First-principles data

[r2SCAN+D3(BJ)] Na2 O4 Sb1 Y1 (space group P2/m): electron band mass = 0.47 m_e
[hybrid DFT (HSE06)] Rh1 Ti2 Zr1 (space group P4/mmm): elastic tensor component C13 = 103.2 GPa, elastic tensor component C33 = 187.5 GPa, elastic tensor component C44 = 85.24 GPa, Poisson's ratio νH in the Hill approximation = 0.340, longitudinal sound speed in the polycrystalline material = 5.463 km/s, polycrystalline shear wave velocity = 2.692 km/s
[hybrid DFT (HSE06)] In1 La1 (space group Cmcm): mean density of states in a window of roughly ±0.2 eV centred on EF = 0.712 states/eV per atom, avg. Fermi velocity vF = 2.474 10⁵ m/s
[DFT (PBEsol)] corundum vanadium sesquioxide, biaxial ε∥ = -1%, (101̄0) plane: total magnetic moment per atom = 0.4 Bohr magnetons per atom
[hybrid DFT (HSE06)] Nb3W2Mo (space group P2/m), +2.25% uniaxial strain along [001]: mean density of states in a window of roughly ±0.2 eV centred on EF = 0.583 states/eV per atom, strain energy = 5.032 meV atom⁻¹, tension-positive uniaxial stress = 4.085 GPa
[DFT (r2SCAN)] Cd6 O8 Zr1 (space group Fm3̄m): density ρ = 7.157 g/cc, avg. NN distance rNN = 2.239 angstrom, a-axis lattice constant = 9.395 angstrom, ⟨dNN⟩ (Cd site, 6-fold coordination) = 2.357 angstrom
[DFT (PBEsol)] Hg2 S1 Se1 (space group I4₁/amd), at p = 2 GPa: lowest q = 0 optical phonon frequency ν_opt (minus sign if imaginary) = 41.20 1/cm
[DFT (r2SCAN)] B1 Cu3 Mg1 (space group Amm2): enthalpy of formation = 0.2 eV/atom
[DD-r2SCANH] Ra2LaSbO6 (space group R-3), +1.5% uniaxial strain along [11-20]: calculated minimum direct energy gap = 6.737 eV
[DFT-LDA] Hg1 Pb1 Se1 Te1 (space group Cm) (remark: doubtful: it relaxed to a cell whose proportions differ from the given one's by over 8%): volume per atom = 32 Å^3/atom
[DFT-LDA] Fe2 Ge4 Ir1 Ru1 Sr2 (space group C222): mean density of states in a window of roughly ±0.2 eV centred on EF = 0.851 states/eV per atom, degree of spin polarisation around EF = -48.18 %, largest single-site spin moment (m_max) = 0.907 μB
[MEAM (force field)] Fe1 Mn1 Ni10 (space group C2/m): incompressibility = 182 GPa
[SOGGA] W2Mo (space group Fmmm): volume per atom = 16 Å^3/atom
[DFT (PBEsol)] LaNiSiN (space group P4/nmm): elastic tensor component C33 = 287.1 GPa, elastic tensor component C44 = 78.53 GPa, Poisson's ratio νH in the Hill approximation = 0.297, longitudinal sound speed in the polycrystalline material = 6.052 km/s, polycrystalline shear wave velocity = 3.250 km/s, Debye temperature ΘD from the average sound velocity = 439.0 K
[LDA+U] ScZnRhO4 (space group Imma): calculated E_gap = 0.6 eV
[hybrid DFT (HSE06)] Cu1 In1 Ni1 Ti1 (space group F4̄3m): incompressibility = 145 GPa